Simulation summary

Compound & Symmetry & Case & Method & Average volume per atom [Å3/atom] \\
\hline
WGeSi & C2/m & biaxial ε∥ = +2.4%, (010) plane & PET-OMAD-S (machine-learned potential) & 15 \\